DFT results

| Compound | Space group | System | Functional | Remark | Result |
|---|---|---|---|---|---|
| W₂Mo₂SSe₇ | P3m1, #156 | +1.5% (0001) biaxial strain | GGA-PBEsol | doubtful: the gap is so narrow that the bands may be inverted | electron effective mass m* 0.64 m0 |
| Ba₂LaIrO₆ | C2/m, #12 | +1% (001) biaxial strain | r²SCAN | - | longest O bond length in the first coordination shell 1.979 Å; perpendicular strain ε⊥ along the (001) normal -1.205 % |